- FeGeF<sub>6</sub> (No. 2), at 600 K: r2SCAN+U cubic force at classical thermal amplitudes (% of harmonic) 24, four-phonon scattering as a percentage of all scattering of heat-carrying phonons 26, Wigner coherence term as a percentage of total κ<sub>L</sub> 25
- Co<sub>5</sub>PtS<sub>8</sub> (No. 216), at 300 K: r²SCAN cubic force at classical thermal amplitudes (% of harmonic) 17, four-phonon scattering as a percentage of all scattering of heat-carrying phonons 4, Wigner coherence term as a percentage of total κ<sub>L</sub> 2
- IrSe<sub>2</sub>F (No. 160), at 600 K: r2SCAN+rVV10 cubic force at classical thermal amplitudes (% of harmonic) 21, four-phonon scattering as a percentage of all scattering of heat-carrying phonons 34, Wigner coherence term as a percentage of total κ<sub>L</sub> 3
- SrMn<sub>2</sub>S<sub>4</sub> (No. 43), at 300 K: r²SCAN cubic force at classical thermal amplitudes (% of harmonic) 21, four-phonon scattering as a percentage of all scattering of heat-carrying phonons 8, Wigner coherence term as a percentage of total κ<sub>L</sub> 8
- skutterudite CoAs<sub>3</sub>, at 300 K: r²SCAN cubic force at classical thermal amplitudes (% of harmonic) 12, four-phonon scattering as a percentage of all scattering of heat-carrying phonons 4, Wigner coherence term as a percentage of total κ<sub>L</sub> 1
- AcTiAsO<sub>2</sub> (No. 63), at 600 K: r²SCAN cubic force at classical thermal amplitudes (% of harmonic) 24, four-phonon scattering as a percentage of all scattering of heat-carrying phonons 26, Wigner coherence term as a percentage of total κ<sub>L</sub> 14
- NiSb2O6 (P42/mnm), at 300 K: r2SCAN+U cubic force at classical thermal amplitudes (% of harmonic) 13, four-phonon scattering as a percentage of all scattering of heat-carrying phonons 3, Wigner coherence term as a percentage of total κ<sub>L</sub> 1
- BaAsSe3 (P21/c), at 300 K: r2SCAN+rVV10 cubic force at classical thermal amplitudes (% of harmonic) 19, four-phonon scattering as a percentage of all scattering of heat-carrying phonons 10, Wigner coherence term as a percentage of total κ<sub>L</sub> 14
- FeAuF<sub>6</sub> (No. 148), at 300 K: r2SCAN+U cubic force at classical thermal amplitudes (% of harmonic) 22, four-phonon scattering as a percentage of all scattering of heat-carrying phonons 10, Wigner coherence term as a percentage of total κ<sub>L</sub> 4
- Mg<sub>2</sub>VO<sub>3</sub>(PO<sub>4</sub>) (No. 8), at 300 K: r²SCAN cubic force at classical thermal amplitudes (% of harmonic) 13, four-phonon scattering as a percentage of all scattering of heat-carrying phonons 15, Wigner coherence term as a percentage of total κ<sub>L</sub> 19
- NdSe<sub>2</sub> (No. 14), at 300 K: r2SCAN+rVV10 cubic force at classical thermal amplitudes (% of harmonic) 16, four-phonon scattering as a percentage of all scattering of heat-carrying phonons 6, Wigner coherence term as a percentage of total κ<sub>L</sub> 7
- manganosite (MnO), at 300 K: r2SCAN+U cubic force at classical thermal amplitudes (% of harmonic) 18, four-phonon scattering as a percentage of all scattering of heat-carrying phonons 18, Wigner coherence term as a percentage of total κ<sub>L</sub> 2
- Al<sub>4</sub>C<sub>2</sub>SeS (No. 82), at 300 K: r²SCAN cubic force at classical thermal amplitudes (% of harmonic) 14, four-phonon scattering as a percentage of all scattering of heat-carrying phonons 4, Wigner coherence term as a percentage of total κ<sub>L</sub> 0.00
- marcasite-type RuTe<sub>2</sub>, at 600 K: r²SCAN cubic force at classical thermal amplitudes (% of harmonic) 17, four-phonon scattering as a percentage of all scattering of heat-carrying phonons 9, Wigner coherence term as a percentage of total κ<sub>L</sub> 1
- Am<sub>4</sub>OBr<sub>6</sub> (No. 186), at 300 K: r2SCAN+rVV10 cubic force at classical thermal amplitudes (% of harmonic) 22, four-phonon scattering as a percentage of all scattering of heat-carrying phonons 13, Wigner coherence term as a percentage of total κ<sub>L</sub> 28
- Ni4B3 (Pnma), at 300 K: r²SCAN cubic force at classical thermal amplitudes (% of harmonic) 17, four-phonon scattering as a percentage of all scattering of heat-carrying phonons 6, Wigner coherence term as a percentage of total κ<sub>L</sub> 6
- Sr3Mn2O6 (R-3c), at 300 K: r2SCAN+U cubic force at classical thermal amplitudes (% of harmonic) 14, four-phonon scattering as a percentage of all scattering of heat-carrying phonons 4, Wigner coherence term as a percentage of total κ<sub>L</sub> 8
- Ca5Sb2Te2 (Cmce), at 600 K: r2SCAN+rVV10 cubic force at classical thermal amplitudes (% of harmonic) 26, four-phonon scattering as a percentage of all scattering of heat-carrying phonons 17, Wigner coherence term as a percentage of total κ<sub>L</sub> 35
- InGeTe3 (P-31m), at 300 K: r2SCAN+rVV10 cubic force at classical thermal amplitudes (% of harmonic) 19, four-phonon scattering as a percentage of all scattering of heat-carrying phonons 7, Wigner coherence term as a percentage of total κ<sub>L</sub> 6
- RhAs<sub>2</sub> (No. 14), at 300 K: r²SCAN cubic force at classical thermal amplitudes (% of harmonic) 13, four-phonon scattering as a percentage of all scattering of heat-carrying phonons 5, Wigner coherence term as a percentage of total κ<sub>L</sub> 0.00
- Sr<sub>6</sub>Sb<sub>2</sub>AsP (No. 14), at 300 K: r2SCAN+rVV10 cubic force at classical thermal amplitudes (% of harmonic) 19, four-phonon scattering as a percentage of all scattering of heat-carrying phonons 21, Wigner coherence term as a percentage of total κ<sub>L</sub> 29
- ZrNCl (No. 166), at 300 K: r2SCAN+rVV10 cubic force at classical thermal amplitudes (% of harmonic) 12, four-phonon scattering as a percentage of all scattering of heat-carrying phonons 5, Wigner coherence term as a percentage of total κ<sub>L</sub> 1
- pseudowollastonite-type SrGeO3 (C2/c), at 300 K: r²SCAN cubic force at classical thermal amplitudes (% of harmonic) 16, four-phonon scattering as a percentage of all scattering of heat-carrying phonons 8, Wigner coherence term as a percentage of total κ<sub>L</sub> 18
- MnGa<sub>4</sub>O<sub>8</sub> (No. 12), at 300 K: r2SCAN+U cubic force at classical thermal amplitudes (% of harmonic) 14, four-phonon scattering as a percentage of all scattering of heat-carrying phonons 5, Wigner coherence term as a percentage of total κ<sub>L</sub> 2
- CuAlTeS (No. 9), at 300 K: r²SCAN cubic force at classical thermal amplitudes (% of harmonic) 20, four-phonon scattering as a percentage of all scattering of heat-carrying phonons 11, Wigner coherence term as a percentage of total κ<sub>L</sub> 1
- Ba<sub>2</sub>GeP<sub>2</sub> (No. 14), at 600 K: r2SCAN+rVV10 cubic force at classical thermal amplitudes (% of harmonic) 27, four-phonon scattering as a percentage of all scattering of heat-carrying phonons 10, Wigner coherence term as a percentage of total κ<sub>L</sub> 13
- chalcopyrite InAlAs<sub>2</sub>, at 600 K: r2SCAN+rVV10 cubic force at classical thermal amplitudes (% of harmonic) 24, four-phonon scattering as a percentage of all scattering of heat-carrying phonons 22, Wigner coherence term as a percentage of total κ<sub>L</sub> 2
- BeP<sub>2</sub> (No. 14), at 300 K: r²SCAN cubic force at classical thermal amplitudes (% of harmonic) 14, four-phonon scattering as a percentage of all scattering of heat-carrying phonons 4, Wigner coherence term as a percentage of total κ<sub>L</sub> 0.00
- thiospinel ZnCr<sub>2</sub>S<sub>4</sub>, at 600 K: r²SCAN cubic force at classical thermal amplitudes (% of harmonic) 22, four-phonon scattering as a percentage of all scattering of heat-carrying phonons 9, Wigner coherence term as a percentage of total κ<sub>L</sub> 3
- SnP<sub>2</sub>O<sub>7</sub> (No. 14), at 300 K: r²SCAN cubic force at classical thermal amplitudes (% of harmonic) 13, four-phonon scattering as a percentage of all scattering of heat-carrying phonons 29, Wigner coherence term as a percentage of total κ<sub>L</sub> 21
- Bi<sub>2</sub>MgHfO<sub>6</sub> (No. 146), at 300 K: r²SCAN cubic force at classical thermal amplitudes (% of harmonic) 15, four-phonon scattering as a percentage of all scattering of heat-carrying phonons 14, Wigner coherence term as a percentage of total κ<sub>L</sub> 18
- BaFe<sub>2</sub>(P<sub>2</sub>O<sub>7</sub>)F<sub>2</sub> (No. 59), at 300 K: r2SCAN+U cubic force at classical thermal amplitudes (% of harmonic) 14, four-phonon scattering as a percentage of all scattering of heat-carrying phonons 14, Wigner coherence term as a percentage of total κ<sub>L</sub> 23